{"compound": "monoclinic VTa3Ti4C8", "space_group": "C2/m, monoclinic", "system": "ε = +2.4% along [001], all other strain components zero", "method": "rVV10", "remark": "doubtful: the average over energy may be far from the value at the Fermi level itself, and can even change the other way", "DOS within ~0.4 eV of EF [states/eV per atom]": 0.362}
{"compound": "orthorhombic NiCoFeMn", "space_group": "Pmm2, orthorhombic", "system": "ε_[100] = -0.8%, uniaxial", "method": "DFT-PBEsol", "DOS within ~0.4 eV of EF [states/eV per atom]": 1.270, "largest single-site spin moment (m_max) [μB]": 2.293, "strain energy [meV atom⁻¹]": 0.684, "uniaxial stress (tension positive) [GPa]": -2.412}
{"compound": "orthorhombic dinickel silicide", "system": "-3% biaxial strain parallel to (001)", "method": "DFT-PBEsol", "DOS within ~0.4 eV of EF [states/eV per atom]": 0.423, "strain energy [meV atom⁻¹]": 20.74, "mean in-plane stress σ∥ (positive = tensile) [GPa]": -10.22}
{"compound": "trigonal Sc5YN6", "space_group": "P-3m1, trigonal", "system": "+2.4% (0001) biaxial strain, out-of-plane dimension fixed", "method": "DFT-PBEsol", "DOS within ~0.4 eV of EF [states/eV per atom]": 0.040, "strain energy [meV atom⁻¹]": 19.82, "mean in-plane stress σ∥ (positive = tensile) [GPa]": 11.02}